First-principles data

Q: What does HSE06 give for Cu on Zn's site next to a vacancy of Zn in wurtzite ZnO [P63mc] (net spin 2 μB at charge -1 and 1 μB at charge -2, in a metastable form at charge -1) (remark: such values missed their lab check)?
A: The energy released on relaxing charge state -1 from the equilibrium geometry of charge state -2 to its own is 0.56 eV, the Huang–Rhys factor on the q = -1 potential energy surface, starting from the q = -2 structure is 16, the effective harmonic phonon energy of the q = -1 potential energy curve in the -1/-2 configuration coordinate diagram is 26 meV, the energy released on relaxing charge state -2 from the equilibrium geometry of charge state -1 to its own is 0.71 eV, the Huang–Rhys factor on the q = -2 potential energy surface, starting from the q = -1 structure is 21 and the effective harmonic phonon energy of the q = -2 potential energy curve in the -1/-2 configuration coordinate diagram is 28 meV.

Q: What does HSE06 ΔSCF on r2SCAN+rVV10 geometries give for a Si atom (in C4H11O2Si; bonded to H and 2 O, and to O of the surface) of the adsorbed product of the step O-Si(OEt)3* → O-SiH(OEt)2* + MeCH=O (earlier: Si(OEt)4 binds at O-H and loses OEt as EtOH) on α-cristobalite SiO2(101) with 4.9 single silanols per nm² (coverage 0.61 per nm²) (remark: its lab check passed, but had no case like this; the product may have lower forms)?
A: The Si 2p3/2 BE (vs. E_vac of the adsorbate-free surface, one-point calibration to experiment) is 108.28 eV and the Si 2p3/2 relative binding energy (substrate line set to zero) is -0.41 eV.